Q: What does our DFT code (PBEsol) give for WSe2: monolayer WSe2 with 1 Au, 1 F and 2 W added, and 3 Se removed, structure b8e10c?
A: The E_rel (start = 0) is -4.83 eV.

Q: What does r2SCAN+rVV10 give for Na3LuI6 in P-31c?
A: The volume is 37.6 Å³/atom.

Task: estimate the DFT-r2SCAN result for NaAl(CO3)2 in R-3, rhombohedral.
Answer: formation enthalpy -2.09 eV/atom

Q: What does r2SCAN+rVV10 give for CeB2C2 in P4/mbm, tetragonal?
A: The formation enthalpy is -0.52 eV/atom.

Task: estimate the DFT-r2SCAN result for tetragonal SrTiO3 in I4/mcm, tetragonal.
Answer: theoretical density 5.11 g cm⁻³, energy above the convex hull of competing phases -47 meV/atom and energy of cohesion 6.45 eV/atom
In the lab, SrTiO3 (Pm-3m) shows a density of 5.04 g/cm³.

Q: What does DFT-PBEsol give for Sb in Ag at 410 °C and −1.5 GPa (remark: positive pressure is hydrostatic tension)?
A: The energy barrier for exchange is 0.525 eV and the ΔV_rel(solute) is 6.74 Å^3.

Task: estimate the r2SCAN+rVV10 result for the (112) face of BaSrSb in I4/mmm, tetragonal.
Answer: work function Φ 2.74 eV

Task: estimate the DFT-r2SCAN result for TlY2F7 in Pmmn.
Answer: volume 17.0 Å³/atom

Q: What does DFT-PBE give for ScTaN2 in P63/mmc?
A: The theoretical density is 9.72 g cm⁻³, the energy above the convex hull of competing phases is -118 meV/atom, the energy of cohesion is 7.34 eV/atom and the DOS at E_F is 0.01 per eV per atom.

Q: What does r2SCAN+rVV10 give for the (010) surface of NbSnSb in Fmmm?
A: The work function Φ is 4.80 eV.

Task: estimate the DFT-PBE result for LaZrPt in I4/mmm, tetragonal.
Answer: volume 25.2 Å³/atom

Q: What does our DFT code (PBEsol) give for MgO: MgO with 4 H added and 1 Mg removed, in charge state +2, structure 306d22?
A: The E_rel (start = 0) is -1.27 eV.

Task: estimate the DFT-r2SCAN result for BiInO3 in Pnma.
Answer: theoretical band-gap energy 3.00 eV

Q: What does RPBE give for the (101) face of MnP-type FeAs in Pnma, orthorhombic?
A: The RPBE adsorption energy of H is -0.22 eV, the RPBE adsorption energy of O is 0.43 eV and the RPBE adsorption energy difference E_ads(H) − E_ads(O) is -0.65 eV.

Task: estimate the DFT-r2SCAN result for YNiGeSi in Cmcm, orthorhombic.
Answer: net spin moment 0.00 μB/atom

Q: What does r2SCAN+rVV10 give for the (0001) face of Zr2InN MAX phase?
A: The specific surface energy is 2.07 J/m^2.

Q: What does r2SCAN+rVV10 give for TlGaCl4 in I-42m?
A: The conduction-band density of states effective mass is 9.20 m_e, the minimum directional electron effective mass is 2.46 m_e, the effective electron mass m_n* in the direction of largest mass is 3.17 m_e, the vertical energy gap from the conduction band edge to the next band up is 1.03 eV, the m*_DOS,h is 1.31 m_e and the lowest hole effective mass in any crystal direction is 0.72 m_e.

Q: What does r2SCAN+rVV10 give for Tl2CdCl4 in Cmce?
A: The net spin moment is 0.00 μB/atom.

Q: What does DFT-r2SCAN give for SrTaAsS in P63mc?
A: The volume is 21.0 Å³/atom.

Task: estimate the DFT code (r2SCAN) result for Na-doped SnSe (10^19 cm⁻³) grown at 450 °C with an anion share of 1 (remark: in holes, at the solubility limit).
Answer: log10 doping limit (cm⁻³) 20.29

Task: estimate the r2SCAN+rVV10 result for TlSnI3 in Pnma, orthorhombic.
Answer: theoretical density 5.99 g cm⁻³, energy above the convex hull of competing phases -4 meV/atom and energy of cohesion 2.65 eV/atom

Q: What does VASP (PBEsol with hybrid band edges) give for potassium-doped SnS containing 50 mol% SnSe, with a dopant concentration of 10^19.6 cm⁻³, grown at 625 °C and anion share 0.7?
A: The base-10 logarithm of the hole concentration per cm³ is 19.63, the log₁₀(compensating charge density/cm⁻³) is 15.89, the log₁₀ of the solubility C_sol in cm⁻³ is 20.09 and the chemical-potential supersaturation is -0.191 eV.

Task: estimate the DFT-PBEsol result for SiGe on silicon strained by +1.5% in the presence of aluminum–phosphorus pairs.
Answer: magnitude of the lattice strain in the barrier layer 0.702 %

Task: estimate the DFT-r2SCAN result for HfZr2 in C2/m, monoclinic.
Answer: energy above the convex hull of competing phases 21 meV/atom and DOS at E_F 0.72 per eV per atom